Calculations on a Co₃GaGe₂(10-11) slab (P6/mmm) (half a plane of Co termination above Ge) with DFT-r2SCAN yield a displacement of surface cobalt atoms away from the middle of the slab of -0.12 angstrom.
With DFT-r2SCAN, we obtain for the (31-1) surface of Ca2Rh3O8 (C2/m) (ending in 2 O over Rh) a displacement of surface oxygen atoms away from the middle of the slab of -0.04 angstrom.
With DFT-r2SCAN, we obtain for the (011) surface of YAgZrS4 (Imma) (ending in half a plane of Y over Ag) a displacement of surface yttrium atoms away from the middle of the slab of -0.34 angstrom.
With DFT-r2SCAN, we obtain for the (001) surface of BaFe2As2 (I4/mmm) (ending in half a plane of Ba over As) a displacement of surface barium atoms away from the middle of the slab of -0.47 angstrom.
With DFT-r2SCAN, we obtain for a Nd₂Ni₂In(100) slab (P4/mbm) (half a plane of In termination above Ni) a displacement of surface indium atoms away from the middle of the slab of -0.22 angstrom.
With DFT-r2SCAN, we obtain for a Mg₂V₄O₉(10-1) slab (C2/c) (half a plane of O termination above half a plane of O and O) a displacement of surface oxygen atoms away from the middle of the slab of -1.37 angstrom.
With DFT-r2SCAN, we obtain for the (110) surface of Pb6CdTeO10 (C2221) (ending in Pb over half a plane of Pb2O2 and O) a displacement of surface lead atoms away from the middle of the slab of -0.27 angstrom.
Calculations on a calcium tantalum oxynitride(010) slab (Pmc2₁) (2 O termination above O) with DFT-r2SCAN yield a displacement of surface oxygen atoms away from the middle of the slab of -0.24 angstrom.
With DFT-r2SCAN, we obtain for the (100) surface of BaCuSeF (P4/nmm) (ending in BaCuSeF over BaCuSeF) a displacement of surface barium atoms away from the middle of the slab of -0.05 angstrom, a displacement of surface copper atoms away from the middle of the slab of -0.71 angstrom, a displacement of surface selenium atoms away from the middle of the slab of 0.06 angstrom and a displacement of surface fluorine atoms away from the middle of the slab of 0.21 angstrom.
With DFT-r2SCAN, we obtain for the (111) surface of CaLa2TiO6 (P21/c) (ending in O over O and 2 O) a displacement of surface oxygen atoms away from the middle of the slab of -0.47 angstrom.
Calculations on a LiZr₂(AsO₄)₃(01-12) slab (R-3c) (half a plane of Li termination above O) with DFT-r2SCAN yield a displacement of surface lithium atoms away from the middle of the slab of -0.88 angstrom.
With DFT-r2SCAN, we obtain for an ordered GeSe₀.₇₅S₀.₂₅(010) slab (Pmn2₁) (Ge₂Se₂ termination above Ge₂SeS) a displacement of surface selenium atoms away from the middle of the slab of -0.17 angstrom and a displacement of surface germanium atoms away from the middle of the slab of -0.31 angstrom.
Calculations on a β-iron tetraphosphide(010) slab (FeP₂ termination above 2 P) with DFT-r2SCAN yield a displacement of surface iron atoms away from the middle of the slab of -0.28 angstrom and a displacement of surface phosphorus atoms away from the middle of the slab of 0.05 angstrom.
Calculations on a C₈H₇CoN₃O₂S₂(011) slab (P-1) (S termination above C) with r2SCAN+rVV10 yield a displacement of surface sulfur atoms away from the middle of the slab of 0.01 angstrom.
Calculations on a BOYS(31-42) slab (R-3) (O termination above O, O and BO) with DFT-r2SCAN yield a displacement of surface oxygen atoms away from the middle of the slab of -0.53 angstrom.
Calculations on a Ba₉Sn₃N₂(0001) slab (P-3m1) (Sn termination above 3 Ba) with DFT-r2SCAN yield a displacement of surface tin atoms away from the middle of the slab of -0.30 angstrom.
Calculations on a Mg₅Pd₂(10-11) slab (P6₃/mmc) (half a plane of Mg termination above Mg and 2 Pd) with DFT-r2SCAN yield a displacement of surface magnesium atoms away from the middle of the slab of 0.08 angstrom.
With DFT-r2SCAN, we obtain for a GdCo₂Si₂(001) slab (I4/mmm) (half a plane of Gd termination above Si) a displacement of surface gadolinium atoms away from the middle of the slab of -0.29 angstrom.
Calculations on the (001) surface of Tm(SeO3)Cl (Pnma) (ending in Cl over O) with DFT-r2SCAN yield a displacement of surface chlorine atoms away from the middle of the slab of 0.39 angstrom.
With DFT-r2SCAN, we obtain for the (100) surface of SrHfGe2O7 (C2) (ending in GeO over O) a displacement of surface germanium atoms away from the middle of the slab of -1.15 angstrom and a displacement of surface oxygen atoms away from the middle of the slab of -0.18 angstrom.
Calculations on the (131) surface of Ca6Se5S (C2/m) (ending in Ca6Se5S over Ca6Se5S) with r2SCAN+rVV10 yield a displacement of surface calcium atoms away from the middle of the slab of -0.08 angstrom, a displacement of surface selenium atoms away from the middle of the slab of 0.07 angstrom and a displacement of surface sulfur atoms away from the middle of the slab of -0.05 angstrom.
With DFT-r2SCAN, we obtain for a titanium diphosphide(210) slab (Pnma) (Ti termination above P) a displacement of surface titanium atoms away from the middle of the slab of -0.30 angstrom.
Calculations on a Ca₂MgAl₂Si₃O₁₂(010) slab (P-1) (2 O termination above MgAlO₂) with DFT-r2SCAN yield a displacement of surface oxygen atoms away from the middle of the slab of 0.04 angstrom.
With r2SCAN+rVV10, we obtain for a NdSBr(010) slab (P2₁/c) (S termination above Br) a displacement of surface sulfur atoms away from the middle of the slab of -0.21 angstrom.